Simulation summary

electron-impact ion-pair formation from gas-phase HfHF giving HfF⁺ and H⁻ | ωB97M-V//ωB97X-D3(BJ) (remark: not checked against measurements; spin-contaminated) | thermodynamic threshold (T = 0 K): 9.03 eV